Simulation summary

An O atom (neighbours Ga at 1.84 Å (which has 4 O), Zn at 1.94 Å (4 O), In at 2.13 Å (6 O)) in amorphous multicomponent oxide with In, Ga and Zn cations in a mole ratio of 3:1:2 (melt-quench model no. 2, without defects, 1 eV smearing, energy calibration from the experimental ZnO peak position) was studied in r2SCAN with a full core hole (remark: not checked against measurements; a learned potential made the glass), where its O K-edge σ_abs at peak 1 of 3 equals 1.14 Mb, its σ_peak (O K-edge, 2nd of 3 peaks) equals 0.95 Mb and its σ_peak (O K-edge XAS, peak 3 of 3) equals 0.60 Mb.
Within optB88-vdW on rev-vdW-DF2 geometries, an ordered monolayer of the alkene C12H7F17 (Si-H* + R-CH=CH2 → Si-CH2CH2R*, R = 1H,1H,2H,2H-perfluorodecyl) on Si(111) surface whose outermost atoms are each bonded to one terminal H (areal density 2.61 nm⁻², 1-molecule supercell) (remark: this kind of calculation missed its lab check; such changes were mostly too negative) is found to have a vacuum level shift ΔE_vac on coating, excluding band bending of 0.53 eV.
Within rev-vdW-DF2, CHNH(a) → HCN(a) + H(a) on the Ir(111) facet (remark: not checked against measurements) is found to have a reaction energy E_rxn, non-interacting separate adsorbates of 0.46 eV.
Within ωB97X-D3(BJ), gaseous WH2Cl⁺ (triplet, cation of: chlorodihydridotungsten) is found to have a W partial atomic charge (Hirshfeld) of 0.90 e, a Hirshfeld (stockholder) charge of each H atom of -0.02 e, a Cl partial atomic charge (Hirshfeld) of 0.14 e, a Hirshfeld Nα − Nβ for the W atom of 1.93, a spin population (Hirshfeld) of each hydrogen atom of 0.01 and a Hirshfeld Nα − Nβ for the Cl atom of 0.05.
Within CCSD(T)//ωB97X-D3(BJ), Rh⁺ production in the gas phase through e⁻ + RhBr → Rh⁺ + Br + 2e⁻ (remark: not checked against measurements; includes a large, rough spin-orbit shift; an atom's spin-orbit lowering may be too small) is found to have a thermodynamic energy threshold E_thr at 0 K of 10.46 eV.
Within harmonic transition-state theory on optB88-vdW//rev-vdW-DF2, the reaction tmeda* → CH3N(CH3)CH2CHN(CH3)CH3* + H* on Si-terminated NiSi2(111) (tmeda: tetramethylethylenediamine) (remark: the same calculation in rev-vdW-DF2 missed its lab check on barriers; the barrier may be too low, as DFT didn't follow the whole path) is found to have a log10(k1/s⁻¹), forward step, T = 200 °C of 0.1, a log10(k1/s⁻¹), forward step, T = 300 °C of 2.7, a log10(k1/s⁻¹), forward step, T = 400 °C of 4.6, a log10 of the reverse rate constant in s⁻¹ at 300 °C, per site at unit coverages of 2.7 and a log₁₀ of the surface reaction probability per collision from the gas phase at 300 °C of -3.4.
Within ωB97X-D3(BJ), the product complex of the gas-phase reaction Hf(CH3)2Cp2 + SiF(OSiH3)3 → Hf(CH3)Cp2F + Si(CH3)(OSiH3)3 (singlet; second reactant: a molecular model of a fluoride; surface modeled: silica) is found to have a Si–C distance (bond formed in the reaction) of 1.84 Å and a Mayer bond order (MBO) of the Si–C bond created during the reaction of 1.21.
An O atom (bonded to 1 Ga and 2 Zn; 2.13 Å from the defect) at interstitial H (charge -1; as a hydroxyl; nearest metals Zn at 2.4 Å, Zn at 2.6 Å, In at 2.8 Å, In at 2.8 Å and In at 2.9 Å) in amorphous InGaZnO4 was studied in DFT-r2SCAN (remark: such values missed their lab check; a learned potential made the glass; it may ionize in a larger cell; metals trap two of the electrons, and in HSE06 such forms are almost never as stable as charge +1), where its oxygen-17 quadrupolar coupling C_Q equals 4.98 MHz and its electric field gradient asymmetry parameter equals 0.43.
the ligand exchange [TiO(OH)4]²⁻ + C6H8O7 → [Ti(C6H5O7)(OH)3]²⁻ + 2 H2O in water (ligand, in any protonation state: citrate) was studied in r2SCAN-D4/SMD//B3LYP-D4 with 12 explicit outer waters (remark: not checked against measurements, and ωB97M-V/SMD's mean absolute error on binding constants is 1.8 log units), where its log K value for the reaction at 25 °C equals 18.2.
the N_O defect in a-In-Ga-Zn-O with a cation ratio of In:Ga:Zn = 1:3:2 (relative to half a molecule each of N2 and O2, electron chemical potential at the CBM, O site originally bonded to Ga at 1.87, 1.87 and 1.88 Å) was studied in DD-PBE0 (remark: a learned potential made the glass; not checked against measurements, and a related check on crystals missed; one site in one model), where its energy of formation for charge state +1 equals 6.85 eV and its energy of formation for charge state -1 equals 3.01 eV.
The reaction MeSH → CH3S* + H* (by C-H scission; MeSH = methanethiol) on bare W(110) surface (supercell area 1.13 nm², p_gas = 10 Pa) was studied in transition-state theory on r2SCAN+rVV10 (remark: this method missed its lab check on sticking probabilities; assumes that the H is carried off; with estimated vibrations), where its log10 of the site-normalized net reaction rate in s⁻¹ at 150 °C, with competing channels neglected equals 4.5, its log10 of the site-normalized net reaction rate in s⁻¹ at 250 °C, with competing channels neglected equals 4.5, its log10 of the site-normalized net reaction rate in s⁻¹ at 350 °C, with competing channels neglected equals 4.5 and its log10 of the site-normalized net reaction rate in s⁻¹ at 450 °C, with competing channels neglected equals 4.5.
the C54 TiSi2(001) / 4 atomic planes of bcc Ta(110) / C54 TiSi2(001) junction (listed from the bottom up, matched at 4:10:4 surface cells, strained by up to 1.2%, each crystal's close-packed rows turned from the last one's by 4° then 4°, with a the shortest axis and c the longest) was studied in r2SCAN + Landauer transport (remark: this method missed its lab check on sharp joins of pure metals; an idealized interface), where its Sharvin-corrected specific resistance equals 2.82 fΩ m², its average probability of electron reflection equals 60.2 % and its Landauer conductance per unit area equals 0.2136 ×10¹⁵ S/m².
Within detailed balance with unit sticking on optB88-vdW//rev-vdW-DF2, NO adsorbate on TaSi2(10-12), Si-terminated (remark: the same calculation in rev-vdW-DF2 missed its lab check on binding energies; the surface itself rearranges) is found to have a desorption rate constant at 200 °C, log10(k/s⁻¹) of -14.3, a desorption rate constant at 300 °C, log10(k/s⁻¹) of -8.9 and a desorption rate constant at 400 °C, log10(k/s⁻¹) of -5.1.
CH3NC(C)O(ads) on Ru(10-11) was studied in rev-vdW-DF2 (remark: this method missed its lab check), where its formation energy referenced to gas-phase CH4, H2O, NH3 and H2 equals 2.66 eV.
Within r2SCAN+rVV10, SbI3 on the hydroxylated (0001) face of alpha-phase Al2O3 bearing 15.3 bridging OH nm⁻² (molecular adsorbate, areal density 0.73 nm⁻²) is found to have an adsorbate net charge from Bader analysis of -0.05 e and an adsorption-induced vacuum level shift of 1.54 eV.
Within PW6B95-D3(BJ)//ωB97X-D3(BJ), the reaction in which gaseous MoF6 and Al(N(CH3)2)3 swap ligands to produce gaseous Mo(N(CH3)2)F5 and Al(N(CH3)2)2F (remark: not checked against measurements) is found to have a singlet TS enthalpy at 298 K with respect to the isolated reactants (step 1 of 2) of -32.6 kJ/mol.